{"compound": "orthorhombic BaRh5Sb3", "space_group": "#63", "method": "r2SCAN meta-GGA", "interband ε2 (0.5 eV)": 66, "interband ε2 (0.75 eV)": 42, "interband ε2 (1 eV)": 32, "interband ε2 (1.25 eV)": 28, "interband ε2 (1.5 eV)": 27, "interband ε2 (2 eV)": 20}
{"compound": "monoclinic Ti4Cr2In5", "space_group": "#10", "method": "r2SCAN meta-GGA", "field gradient Vzz (Cr) [×10²¹ V/m²]": -2.93, "field gradient's asymmetry (Cr)": 0.42, "quadrupole coupling size (Cr) [MHz]": 10.6, "highest NQR line (Cr) [MHz]": 5.46}